First-principles data

We ran r²SCAN, with a whole hole on Ti3NbMn6Al2 intermetallic (P3m1) (element: Al, hole: whole) (remark: may be 1 to 2 eV off in a magnet with no gap) and found that its first inflection of the Al K edge with a whole hole is 1558.2 eV, its first peak of the Al K edge with a whole hole is 1558.9 eV and its tallest peak of the Al K edge with a whole hole is 1565.2 eV.